Calculated properties

1. CuAu2SnTe4 (space group I-42m, No. 121): r2SCAN+rVV10 C11 68.2 GPa, C12 52.1 GPa, C13 53.5 GPa, C33 74.2 GPa, C44 22.6 GPa, C66 18.6 GPa
2. MnAsSe (space group P2_1/c, No. 14): DFT-r2SCAN C46 0.4 GPa